crystal	method	remark	calculated band gap including tail states [eV]
amorphous InGaZnO4 (cooled at 3 K/ps)	HSE06	a learned potential made the glass; this method's gaps are too narrow, to judge by measurements; larger cells give narrower gaps	2.59
non-crystalline LaAlO3	HSE06 on r2SCAN+rVV10 cells	a learned potential made the glass	5.20
amorphous In_2Ga_2Zn_1O_x	HSE06	a learned potential made the glass; this method's gaps are too narrow, to judge by measurements; larger cells give narrower gaps	2.51
amorphous In_3Ga_1Zn_1O_x	G0W0 from r2SCAN	a learned potential made the glass; larger cells give narrower gaps	2.55
amorphous Ga-Zn oxide (Ga:Zn = 5:1)	HISS	a learned potential made the glass; larger cells give narrower gaps	4.39
organosilicate glass (SiCOH) with two methyl groups to three Si	HSE06 on r2SCAN+rVV10 cells	the glass is a bond-switching model	7.13
amorphous In_1Ga_1Mg_1O_x	DD-PBE0	a learned potential made the glass; not checked against measurements; larger cells give narrower gaps	4.11
amorphous Ga2O3	HISS	a learned potential made the glass; larger cells give narrower gaps	4.62
organosilicate glass (SiCOH) with one methyl group to each Si	DD-PBE0 on r2SCAN+rVV10 cells	the glass is a bond-switching model	9.55
organosilicate glass (SiCOH) with CH2 as a quarter of its bridges	DD-PBE0 on r2SCAN+rVV10 cells	the glass is a bond-switching model	8.67
non-crystalline La2Hf2O7	DD-PBE0 on r2SCAN+rVV10 cells	a learned potential made the glass	5.84
phosphosilicate glass with one P to eight Si	r2SCAN on r2SCAN+rVV10 cells	the glass is a bond-switching model	6.00
amorphous In–Ga mixed oxide, In:Ga = 1:1 in at.%	G0W0 from r2SCAN	a learned potential made the glass; larger cells give narrower gaps	3.05
non-crystalline Al2SiO5	HSE06 on r2SCAN+rVV10 cells	a learned potential made the glass	5.75
non-crystalline ZnSnO3	r2SCAN+rVV10	a learned potential made the glass	1.23
amorphous In_1Sn_1Zn_1O_x	HSE06	a learned potential made the glass; not checked against measurements; this method's gaps are too narrow, to judge by measurements on In-Ga-Zn oxides; larger cells give narrower gaps	2.08